DFT results

Q: What does r²SCAN give for an O atom (neighbours Ga at 1.89 Å (which has 4 O), In at 2.03 Å (4 O), Zn at 2.09 Å (4 O); 2.01 Å from the defect) at an O vacancy (charge 0; the missing O was bonded to 1 In, 2 Ga and 1 Zn; nearest metals Zn at 1.7 Å, Ga at 1.8 Å, Ga at 1.9 Å, In at 2.5 Å and Zn at 3.7 Å) in InGaZnO$_4$ in a low-density amorphous state at 5.24 g/cm³ (remark: not checked against measurements; a learned potential made the glass; with the core hole its sign may differ)?
A: The initial-state O 1s binding-energy shift (relative to its element's mean in the defect-free film) is -0.05 eV and the initial-state O 1s binding-energy shift (relative to the same atom without the defect) is 0.76 eV.